At the r2SCAN+rVV10 level, a Si atom (bonded to 2 N and 2 C) of intact adsorbed SiMe2(NMe2)2 on clean Cu2O(111) surface (surface concentration Γ = 0.81 nm⁻²) (remark: another termination may be more stable; the surface is metastable, as it has a lower form) shows a min. Si-N bond distance of 1.73 Å, a maximum bond distance r_max(Si–N) of 1.83 Å, a min. Si-C bond distance of 1.85 Å, a maximum bond distance r_max(Si–C) of 1.87 Å and a height h above the top non-H atom of the adsorbate-free slab of 2.8 Å.